* GeSiO$_4$ in Cmmm, N dopant on an O site (next to 1 Ge and 2 Si), under +2% of biaxial strain in the (001) plane ({001} on the underlying tetragonal axes), 25% N: PBEsol lattice constant a 6.183 Å, lattice constant b 6.252 Å, lattice constant c 2.829 Å, mean distance from the doped site to its 3 nearest neighbours 1.880 Å, change in volume per atom 2.148 %
* Mg$_2$CdZnO$_4$ in Amm2, Bi dopant on a Cd site, 1 in 4: r2SCAN lattice constant a 3.332 Å, lattice constant b 7.875 Å, lattice constant c 8.290 Å, mean distance from the doped site to its 4 nearest neighbours 2.235 Å, change in volume per atom 1.089 %
* Ti$_4$VCN$_4$ in R3m, O dopant on a N site (site 3 of 4), 8.33% O: PBE lattice constant a 3.005 Å, lattice constant c 36.83 Å, mean distance from the doped site to its 6 nearest neighbours 2.241 Å, change in volume per atom 0.795 %
* monoclinic WNbTe4 in Cm: PBE+D3(BJ) lattice constant a 13.46 Å, lattice constant b 3.577 Å, lattice constant c 6.177 Å, density 8.894 g/cm³, mean distance to the nearest neighbour 2.726 Å, β of the conventional cell 98.89 °
* TaNbN$_2$ in Imm2, Ti dopant on a Ta site, 1 in 9: PBE lattice constant a 2.904 Å, lattice constant b 2.905 Å, lattice constant c 10.31 Å, mean distance from the doped site to its 6 nearest neighbours 2.225 Å, change in volume per atom -0.636 %
* ZrS2, sheet: PBEsol lattice constant a 3.633 Å, mean distance to the nearest neighbour 2.550 Å, height between the outermost atoms 2.900 Å, mean distance from S to its 3 nearest neighbours 2.550 Å
* Si$_3$GeC$_4$ in P$\bar{4}$3m, Sb dopant on a Ge site, 1 in 4: PBE lattice constant a 4.462 Å, mean distance from the doped site to its 4 nearest neighbours 2.099 Å, change in volume per atom 1.847 %
* In$_5$GaP$_6$ in P3m1, Sn dopant on an In site (site 4 of 5), 20% Sn: PBE lattice constant a 4.217 Å, lattice constant c 20.31 Å, mean distance from the doped site to its 4 nearest neighbours 2.580 Å, change in volume per atom 2.158 %
* Pb$_2$F$_2$ClBr in P4mm: PBE lattice constant a 4.158 Å, lattice constant c 7.789 Å
* chalcopyrite CuInS2 in I-42d, Zn substituting for In, 1 in 8: PBE lattice constant a 5.535 Å, lattice constant c 11.21 Å, mean distance from the doped site to its 4 nearest neighbours 2.381 Å, change in volume per atom -1.786 %
* Ti$_3$S$_5$Se in P3m1, As dopant on a S site (site 2 of 5), 1 in 20: PBE+D3(BJ) lattice constant a 3.375 Å, lattice constant c 16.75 Å, mean distance from the doped site to its 3 nearest neighbours 2.585 Å, change in volume per atom -0.338 %
* chromium in Im$\bar{3}$m, Mo at a substitutional site, 1 in 32: PBE (remark: doubtful) lattice constant a 2.858 Å, mean distance from the doped site to its 8 nearest neighbours 2.516 Å, change in volume per atom 1.324 %